compound & symmetry & case & functional & result \\
\hline
MgIrAgIn & F-43m & (110) surface, 4.6 Å film & v2-sregTM & work function 4.02 eV \\
TiIrGe & P-62m & - & PET-MAD-S 1.6 (machine-learned potential) & G$_H$ 74.73 GPa; Young's modulus (Voigt–Reuss–Hill average) 196.6 GPa; elastic constant C$_{11}$ 310.7 GPa; elastic constant C$_{12}$ 120.7 GPa; elastic constant C$_{13}$ 123.1 GPa; elastic constant C$_{33}$ 251.9 GPa \\
TaRuRhNi & Pmmm & Fe dopant on a Ru site (FeRu), 1 in every 8 substituted & MACE-MPA-0 (machine-learned potential) & substitution energy 0.17 eV \\
VMoO$_5$(010) surface & Cm & 3.7 Å thick layer & r2SCAN & E$_{surf}$ 0.14 J m-2 \\
In$_5$P$_3$Sb$_2$ & C2 & neutral vacant In site (VIn) (site 2 of 3), 30 atoms per supercell, pure elements as reference & r2SCAN & E$_{form}$ 3.49 eV \\
BaZnSn & Cmc21 & - & BEEF-vdW & mean density of states in a window of roughly ±0.4 eV centred on E$_F$ 0.371 states/eV per atom \\
RuB & I4$_1$md & - & HSE06 & theoretical energy gap 0.00 eV \\
cubic F6 Na1 Rb2 Ru1 & Fm-3m, no. 225 & - & r2SCAN & mean atomic volume 15.3 A^3/atom \\